DFT results

Calculations on 2H-WSe2 (P63/mmc) with Sb on 2.08% of the Se sites (6.7×10²⁰ cm⁻³) (bulk layered crystal, periodic array of neutral dopants, at the undoped r2SCAN+rVV10 lattice, no spin-orbit coupling) with LAK on r2SCAN+rVV10 geometries (remark: not checked against measurements) yield a folding-corrected band slope dE/dk at the Fermi surface relative to the undoped band's of 0.91, an unfolded spectral weight at the Fermi level of 77 %, a contribution of antimony orbitals to the band on the Fermi surface (FS) of 6.9 % and a site-projected band weight at the Fermi surface (replaced atom, before doping) of 0.5 %.

Calculations on Cd-doped InSb (F-43m, 9.0×10²⁰ cm⁻³, 6.25% of In sites substituted) (periodic array of neutral dopants, at the undoped r2SCAN+rVV10 lattice, no spin-orbit coupling) with TASK on r2SCAN geometries (remark: not checked against measurements) yield a folding-corrected band slope dE/dk at the Fermi surface relative to the undoped band's of 1, an unfolded spectral weight at the Fermi level of 90 %, a contribution of cadmium orbitals to the band on the Fermi surface (FS) of 3.0 % and a site-projected band weight at the Fermi surface (replaced atom, before doping) of 1.3 %.

Calculations on Be-doped InSb (F-43m, 2.3×10²⁰ cm⁻³, 1.56% of In sites substituted) (periodic array of neutral dopants, at the undoped r2SCAN+rVV10 lattice, no spin-orbit coupling) with LAK on r2SCAN geometries (remark: not checked against measurements) yield a folding-corrected band slope dE/dk at the Fermi surface relative to the undoped band's of 0.99, an unfolded spectral weight at the Fermi level of 99 %, a contribution of beryllium orbitals to the band on the Fermi surface (FS) of 0.2 % and a site-projected band weight at the Fermi surface (replaced atom, before doping) of 0.3 %.

Calculations on InGaZnO₄:La (R3m, 11.1% substitution on the Ga site, [La] = 1.4×10²¹ cm⁻³) (crystal with Ga and Zn in separate layers, periodic array of neutral dopants, at the undoped r2SCAN lattice, no spin-orbit coupling) with r2SCAN (remark: not checked against measurements) yield a conduction band velocity normalized to the undoped band's at the level one electron per dopant would reach (corrected for the dopant array's band folding) of 0.99, a spectral weight retained by the unfolded CB at the energy that one electron per dopant would fill it to of 90 %, a La contribution to the conduction band at the energy reached by filling it with one electron per dopant of 1.7 % and a fraction of the conduction band on the replaced host atom prior to doping, at the filling level for one electron per dopant of 1.8 %.